Calculated properties

Formula, Case, Theory, Remark, Result
"borosilicate glass (Si₃₀B₈O₇₂ model, Si:B = 15:4)", "reaction Si-O + H2 → Si-H + H-O of one molecule with one Si-O bond, representative scissile bond of 1.62 Å, attacked Si center 4-fold coordinated by O, departing O 2-fold by Si with a bond angle of 136°", r2SCAN+rVV10, the glass is a bond-switching model, "ZPE correction to the energy of the reactant complex (relative to the isolated molecule and pristine glass) 0.09 eV; zero-point energy (ZPE) contribution to the transition state energy, referenced to the isolated molecule and the empty glass 0.13 eV; ZPE correction to the reaction energy (from the gas-phase molecule and pristine glass) 0.25 eV"
borophosphosilicate glass with three B and two P to 14 Si (modelled as Si28B6P4O75), "reaction P-O + CH3OH → P-OCH3 + H-O of one molecule with one P-O bond, at one 1.57 Å bond picked as typical, with the attacked P bonded to 4 O, and the leaving O to 1 P and 1 Si at an angle of 163° to the bond", r2SCAN+rVV10, the glass is a bond-switching model, ZPE correction to the energy of the reactant complex (relative to the isolated molecule and pristine glass) 0.07 eV; ZPE correction to the reaction energy (from the gas-phase molecule and pristine glass) 0.10 eV
GeS₂ in the amorphous state, "reaction S-S + HBr → S-Br + H-S of one molecule with one S-S bond, at one 2.06 Å bond picked for a low transition state, with the attacked S bonded to 1 S and 1 Ge, and the leaving S to 2 S at an angle of 107° to the bond", r2SCAN+rVV10, a learned potential made the glass, ZPE correction to the energy of the reactant complex (relative to the isolated molecule and pristine glass) 0.04 eV; ZPE correction to the reaction energy (from the gas-phase molecule and pristine glass) 0.08 eV
amorphous SiO_x network with stoichiometry x = 1.75 (represented by Si₄₀O₇₀), "reaction Si-O + HCl → Si-Cl + H-O of one molecule with one Si-O bond, at one 1.64 Å bond picked for a low product, with the attacked Si bonded to 3 O and 1 Si, and the leaving O to 2 Si at an angle of 139° to the bond", r2SCAN+rVV10, the glass is a bond-switching model, ZPE correction to the energy of the reactant complex (relative to the isolated molecule and pristine glass) 0.08 eV; ZPE correction to the reaction energy (from the gas-phase molecule and pristine glass) 0.14 eV